{"compound": "silanol-terminated SiO2 (α-cristobalite, (101) face) with 4.9 single ≡Si–OH sites per nm²", "system": "C atom (in C9H17HfN2O3; bonded to H, 2 C and Hf; one of 5 alike) of the adsorbed product of the step O-Hf(C5H5)(NMe2)2* + O3 → O-Hf(C5H5)(NMe2)(NMeCH2-OOOH)* (earlier: HfCp(NMe2)3 binds at O-H and loses NMe2 as HNMe2), surface coverage 0.61 nm⁻²", "method": "PBEsol ΔSCF on r2SCAN+rVV10 geometries", "remark": "not checked against measurements; the product may have lower forms", "ΔEB(C 1s) vs. C bonded to H, 2 C and Hf in HfCp(NMe2)3(g) [eV]": 0.30}